compound & symmetry & case & method & remark & result \\
\hline
rock-salt HfN & Fm-3m & (110) surface, 9.6 Å film & PBE & - & N(E) within ~0.2 eV of E$_F$ 0.415 states/eV per atom \\
(101)-oriented CuAu-type PtNi surface & - & t$_{film}$ = 8.7 Å & r2SCAN & - & N(E) within ~0.2 eV of E$_F$ 0.823 states/eV per atom; spin polarization ratio near the Fermi energy -55.68 %; largest single-site spin moment (m$_{max}$) 1.121 μB \\
ruthenium cobalt silicide RuCoSi$_2$ & No. 4 & (100) surface plane, t$_{film}$ = 9.1 Å & PBEsol & - & N(E) within ~0.2 eV of E$_F$ 0.484 states/eV per atom \\
(100)-oriented WNbVTaO$_8$ surface & No. 44 & t$_{film}$ = 10.0 Å & r2SCAN & - & N(E) within ~0.2 eV of E$_F$ 0.441 states/eV per atom \\
Sr-Ga-Al compound SrGaAl & No. 187 & (11$\bar{2}$0) surface plane, t$_{film}$ = 10.9 Å & LDA & - & N(E) within ~0.2 eV of E$_F$ 0.869 states/eV per atom \\
Ni-Al compound Ni$_3$Al$_4$ & No. 12 & (110) surface plane, t$_{film}$ = 10.8 Å & PBEsol & - & N(E) within ~0.2 eV of E$_F$ 0.535 states/eV per atom \\
gallium antimonide GaSb & No. 119 & (100) surface plane, t$_{film}$ = 11.1 Å & PBE & - & N(E) within ~0.2 eV of E$_F$ 0.348 states/eV per atom \\
titanium tin selenide TiSnSe$_4$ & No. 10 & sheet, 1-layer & PBE+D3(BJ) & - & N(E) within ~0.2 eV of E$_F$ 0.206 states/eV per atom \\
Bi-Pd compound BiPd & No. 194 & - & PBEsol & - & N(E) within ~0.2 eV of E$_F$ 0.478 states/eV per atom; mean carrier speed at the Fermi energy 8.553 10⁵ m/s \\
α-Sn & Fd-3m & (111) surface, 15.1 Å film, hydrogen-capped & optB88-vdW & - & N(E) within ~0.2 eV of E$_F$ 0.034 states/eV per atom; E$_{surf}$ with the bulk solid and H$_2$ molecules as reference states 0.439 J/m2 \\
(0001)-oriented hcp Cd surface & - & t$_{film}$ = 5.6 Å & PBE & - & N(E) within ~0.2 eV of E$_F$ 0.322 states/eV per atom \\
W-Mo compound WMo$_2$ & No. 69 & (001) surface plane, t$_{film}$ = 6.7 Å & LDA & - & N(E) within ~0.2 eV of E$_F$ 0.946 states/eV per atom \\
hafnium titanium silicide HfTiSi$_2$ & No. 31 & (100) surface plane, t$_{film}$ = 5.5 Å & vdW-DF-cx & - & N(E) within ~0.2 eV of E$_F$ 0.519 states/eV per atom \\
NiAl5 & P2/m & (001) surface, 12.9 Å film & PBEsol & doubtful: the cells may differ in a second way, such as a distortion that only some of them made, so their differences needn't come from the stated change & N(E) within ~0.2 eV of E$_F$ 0.461 states/eV per atom \\
TiSi & - & (100) film, about 13 Å thick & PBEsol & - & N(E) within ~0.2 eV of E$_F$ 0.531 states/eV per atom \\
RuB2-type OsB$_2$ & - & - & PBE & - & N(E) within ~0.2 eV of E$_F$ 0.204 states/eV per atom \\
FePd & R-3m & (11-20) surface, 4.0 Å film & PBEsol & - & N(E) within ~0.2 eV of E$_F$ 0.995 states/eV per atom; spin polarization ratio near the Fermi energy -66.38 % \\
Ir-Ni-Ga-Bi compound IrNiGaBi & No. 31 & (100) surface plane, t$_{film}$ = 5.9 Å & LDA & - & N(E) within ~0.2 eV of E$_F$ 0.676 states/eV per atom \\
cobalt nickel silicide CoNiSi$_4$ & No. 129 & (100) surface plane, t$_{film}$ = 5.6 Å & PBEsol & - & N(E) within ~0.2 eV of E$_F$ 0.459 states/eV per atom \\
Sc-Ni-Sn compound Sc$_2$Ni$_2$Sn & No. 127 & (100) surface plane, t$_{film}$ = 10.7 Å & PW91 & - & N(E) within ~0.2 eV of E$_F$ 0.580 states/eV per atom \\
CoAuSi4 & R-3m & - & WC & - & N(E) within ~0.2 eV of E$_F$ 0.362 states/eV per atom \\
niobium titanium oxide NbTiO$_4$ & No. 65 & - & PBE & - & N(E) within ~0.2 eV of E$_F$ 0.599 states/eV per atom \\
(110)-oriented CSi$_4$ surface & No. 12 & t$_{film}$ = 9.5 Å & LDA & - & N(E) within ~0.2 eV of E$_F$ 0.253 states/eV per atom \\
titanium molybdenum sulfide TiMo$_2$S$_4$ & No. 12 & (010) surface plane, t$_{film}$ = 4.7 Å & r2SCAN & - & N(E) within ~0.2 eV of E$_F$ 0.335 states/eV per atom \\